## the gas-phase reaction Sn(dmap)2 + H2O → Sn(OH)(dmap) + Hdmap, dmap: 1-dimethylamino-2-propoxo
ωB97M(2)//PBE0-D3(BJ) results
remark: not checked against measurements; the saddle lies below the separated products; the barrier from the reactants' complex may be much higher
activation enthalpy at 298 K (one step, from separated reactants): 37.3 kJ/mol

## gas-phase reaction InCp + HF → InF + CpH
PBE0-D3(BJ) results
remark: not checked against measurements; the saddle lies below the separated products; the barrier from the reactants' complex may be much higher
activation enthalpy at 298 K (one step, from separated reactants): 13.7 kJ/mol
activation entropy at 298 K and 1 bar (one step, from separated reactants): -124 J/(mol K)

## homogeneous gas reaction SiH2Cl2 + H → SiHCl2 + H2 (abstraction by H)
CCSD(T)//ωB97X-D3(BJ) results
remark: the same calculation in ωB97M-V missed its lab check on activation energies
activation enthalpy at 298 K (from separated reactants, doublet path): 16.1 kJ/mol

## gas-phase reaction Bi(OtBu)3 + HF → BiF(OtBu)2 + tBuOH
r²SCAN-D4//PBE0-D3(BJ) results
remark: not checked against measurements; the saddle lies below the separated products; the reactants first form a complex; the barrier from the reactants' complex may be much higher
activation enthalpy at 298 K (one step, from separated reactants): -53.2 kJ/mol

## gas-phase reaction VOCl3 + NH3 → VOCl2(NH2) + HCl
PBE0-D3(BJ) results
remark: not checked against measurements; the barrier from the reactants' complex may be much higher
activation enthalpy at 298 K (one step, from separated reactants): 65.2 kJ/mol
activation entropy at 298 K and 1 bar (one step, from separated reactants): -137 J/(mol K)

## the gas-phase reaction Al(C2H5)2F → AlH(C2H5)F + C2H4
r²SCAN-D4//PBE0-D3(BJ) results
remark: the same calculation in ωB97M-V missed its lab check on main-group barriers; the saddle lies below the separated products
activation enthalpy at 298 K (one step): 123.3 kJ/mol

## gas-phase addition pathway from WOCl4 + N2H4 to W(NH2NH)(OH)Cl4
ωB97M-V//ωB97X-D3(BJ) results
remark: not checked against measurements
activation enthalpy at 298 K (from separated reactants, singlet path): 38.5 kJ/mol

## the gas-phase ligand exchange TaF5 + SiH2Cl2 → TaHF4 + SiHCl2F
r²SCAN-D4//ωB97X-D3(BJ) results
remark: not checked against measurements
activation enthalpy at 298 K (from separated reactants, singlet path): 56.2 kJ/mol

## gas-phase reaction CH3C(O)OH + SiF(OSiH3)3 → HF + Si(OSiH3)3(OC(O)(CH3)), second reactant: a molecular model of a fluoride; surface modeled: silica
PBE0-D3(BJ)//ωB97X-D3(BJ) results
remark: not checked against measurements
activation enthalpy at 298 K (from separated reactants, singlet path): 44.0 kJ/mol

## the gas-phase reaction HfCl3(NHiPr) → HfCl3(NH2) + propene
CCSD(T)//PBE0-D3(BJ) results
remark: not checked against measurements
activation enthalpy at 298 K (one step): 295.1 kJ/mol

## gas-phase reaction InMe2(OiPr) + NH3 → InMe2(NH2) + iPrOH
PBE0-D3(BJ) results
remark: not checked against measurements; the saddle lies below the separated products; the reactants first form a complex; the barrier from the reactants' complex may be much higher
activation enthalpy at 298 K (one step, from separated reactants): -38.9 kJ/mol
activation entropy at 298 K and 1 bar (one step, from separated reactants): -164 J/(mol K)

## gas-phase reaction Sn(OMe)4 + NH3 → Sn(NH2)(OMe)3 + MeOH
ωB97M-V//PBE0-D3(BJ) results
remark: not checked against measurements; the saddle lies below the separated products; the reactants first form a complex; the barrier from the reactants' complex may be much higher
activation enthalpy at 298 K (one step, from separated reactants): -0.1 kJ/mol
Gibbs energy of activation at 298 K and 1 bar (one step, from separated reactants): 48 kJ/mol
Gibbs energy of activation at 500 K and 1 bar (one step, from separated reactants): 80 kJ/mol
Gibbs energy of activation at 700 K and 1 bar (one step, from separated reactants): 111 kJ/mol

## gas-phase reaction HfCp2Cl2 + HF → HfCp2FCl + HCl
ωB97M-V//PBE0-D3(BJ) results
remark: not checked against measurements; the barrier from the reactants' complex may be much higher
activation enthalpy at 298 K (one step, from separated reactants): 17.8 kJ/mol
Gibbs energy of activation at 298 K and 1 bar (one step, from separated reactants): 64 kJ/mol
Gibbs energy of activation at 500 K and 1 bar (one step, from separated reactants): 96 kJ/mol
Gibbs energy of activation at 700 K and 1 bar (one step, from separated reactants): 128 kJ/mol

## the gas-phase reaction B(OtBu)3 → B(OH)(OtBu)2 + Me2C=CH2
ωB97M-V//PBE0-D3(BJ) results
remark: not checked against measurements
activation enthalpy at 298 K (one step): 240.1 kJ/mol
Gibbs energy of activation at 298 K and 1 bar (one step): 231 kJ/mol
Gibbs energy of activation at 500 K and 1 bar (one step): 225 kJ/mol
Gibbs energy of activation at 700 K and 1 bar (one step): 220 kJ/mol

## gas-phase reaction Al(CH3CH(CH2)CH3)2(acac) → AlH(CH3CH(CH2)CH3)(acac) + CH3C(CH2)CH3, acac: acetylacetonate
ωB97M(2)//PBE0-D3(BJ) results
remark: the same calculation in ωB97M-V missed its lab check on main-group barriers
activation enthalpy at 298 K (one step): 204.8 kJ/mol

## gas-phase reaction Mo(NMe2)4 + HF → MoF(NMe2)3 + HNMe2
ωB97M-V results
remark: not checked against measurements; the reactants first form a complex; a lower saddle may have been missed; the barrier from the reactants' complex may be much higher
activation enthalpy at 298 K (one step, from separated reactants): -43.3 kJ/mol
Gibbs energy of activation at 298 K and 1 bar (one step, from separated reactants): 0.0 kJ/mol
Gibbs energy of activation at 500 K and 1 bar (one step, from separated reactants): 30 kJ/mol
Gibbs energy of activation at 700 K and 1 bar (one step, from separated reactants): 59 kJ/mol
activation entropy at 298 K and 1 bar (one step, from separated reactants): -147 J/(mol K)

## gas-phase reaction ZnMe2 + NH3 → ZnMe(NH2) + CH4
r²SCAN-D4//PBE0-D3(BJ) results
remark: not checked against measurements; the barrier from the reactants' complex may be much higher
activation enthalpy at 298 K (one step, from separated reactants): 97.7 kJ/mol

## gas-phase reaction AlEt2Cl + NH3 → AlEtCl(NH2) + C2H6
ωB97M(2)//PBE0-D3(BJ) results
remark: not checked against measurements; the barrier from the reactants' complex may be much higher
activation enthalpy at 298 K (one step, from separated reactants): 17.3 kJ/mol

## the gas-phase reaction W(NEtMe)6 → W(NHMe)(NEtMe)5 + C2H4
r²SCAN-D4//PBE0-D3(BJ) results
remark: not checked against measurements
activation enthalpy at 298 K (one step): 261.8 kJ/mol

## the gas-phase reaction Hf(OMe)3(OiPr) → Hf(OH)(OMe)3 + propene
ωB97M(2)//PBE0-D3(BJ) results
remark: not checked against measurements
activation enthalpy at 298 K (one step): 266.0 kJ/mol

## the gas-phase reaction AlH2(NEt2) → AlH2(NHEt) + C2H4
ωB97M(2)//PBE0-D3(BJ) results
remark: not checked against measurements
activation enthalpy at 298 K (one step): 314.4 kJ/mol

## gas-phase reaction Ga(hfac)3 + H2O → Ga(OH)(hfac)2 + Hhfac, hfac: hexafluoroacetylacetonato
PBE0-D3(BJ) results
remark: not checked against measurements; the saddle lies below the separated products; the barrier from the reactants' complex may be much higher
activation enthalpy at 298 K (one step, from separated reactants): 69.4 kJ/mol
activation entropy at 298 K and 1 bar (one step, from separated reactants): -152 J/(mol K)

## gas-phase protolysis MoO2Cl2 + HN(CH3)2 → MoO2(N(CH3)2)Cl + HCl
ωB97M-V//ωB97X-D3(BJ) results
remark: this method missed its lab check on activation energies
activation enthalpy at 298 K (from separated reactants, singlet path): 38.3 kJ/mol

## gas-phase reaction SiF3(NiPr2) → SiHF3 + iPrN=CMe2
r²SCAN-D4//PBE0-D3(BJ) results
remark: not checked against measurements
activation enthalpy at 298 K (one step): 255.1 kJ/mol

## gas-phase reaction HfCp(NMe2)3 + NH3 → HfCp(NH2)(NMe2)2 + HNMe2
r²SCAN-D4//PBE0-D3(BJ) results
remark: not checked against measurements; the barrier from the reactants' complex may be much higher
activation enthalpy at 298 K (one step, from separated reactants): 23.7 kJ/mol

## protonolysis reaction Ga(CH3)3(g) + HI(g) → Ga(CH3)2I(g) + CH4(g)
PW6B95-D3(BJ)//ωB97X-D3(BJ) results
remark: the same calculation in ωB97M-V missed its lab check on activation energies
activation enthalpy at 298 K (from separated reactants, singlet path): 11.9 kJ/mol

## gas-phase reaction SnMe3(NEtMe) → SnHMe3 + MeN=CHMe
ωB97M-V//PBE0-D3(BJ) results
remark: not checked against measurements
activation enthalpy at 298 K (one step): 243.1 kJ/mol
Gibbs energy of activation at 298 K and 1 bar (one step): 245 kJ/mol
Gibbs energy of activation at 500 K and 1 bar (one step): 245 kJ/mol
Gibbs energy of activation at 700 K and 1 bar (one step): 245 kJ/mol

## gas-phase ligand exchange between SiH(CH3)3 and SiH2Cl2 to form SiHCl(CH3)2 and SiH2ClCH3
PBE0-D3(BJ)//ωB97X-D3(BJ) results
remark: not checked against measurements
activation enthalpy at 298 K (from separated reactants, singlet path): 209.5 kJ/mol

## gas-phase reaction W(NtBu)2(NMe2)2 + H2 → W(NtBu)2H(NMe2) + HNMe2
ωB97M-V//PBE0-D3(BJ) results
remark: not checked against measurements
activation enthalpy at 298 K (one step, from separated reactants): 136.9 kJ/mol
Gibbs energy of activation at 298 K and 1 bar (one step, from separated reactants): 173 kJ/mol
Gibbs energy of activation at 500 K and 1 bar (one step, from separated reactants): 198 kJ/mol
Gibbs energy of activation at 700 K and 1 bar (one step, from separated reactants): 224 kJ/mol

## gas-phase reaction Ru(EtCp)Et(CO)2 + NH3 → RuEt(NH2)(CO)2 + EtCpH
r²SCAN-D4//PBE0-D3(BJ) results
remark: not checked against measurements; the saddle lies below the separated products; the barrier from the reactants' complex may be much higher
activation enthalpy at 298 K (one step, from separated reactants): 119.5 kJ/mol

## gas-phase reaction SnMe3(nBu) → SnHMe3 + C4H8, C4H8: 1-butene
PBE0-D3(BJ) results
remark: not checked against measurements
activation enthalpy at 298 K (one step): 304.6 kJ/mol
activation entropy at 298 K and 1 bar (one step): -4 J/(mol K)

## gas-phase reaction GeMe3(nBu) → GeHMe3 + C4H8, C4H8: 1-butene
ωB97M(2)//PBE0-D3(BJ) results
remark: not checked against measurements
activation enthalpy at 298 K (one step): 382.9 kJ/mol